Task: estimate the r2SCAN meta-GGA result for CoU₂S₅ in C2/c.
Answer: volume 20 Å^3/atom

Task: estimate the r2SCAN meta-GGA result for Al₄As₂O₉ in P3̄c1.
Answer: volume 12 Å^3/atom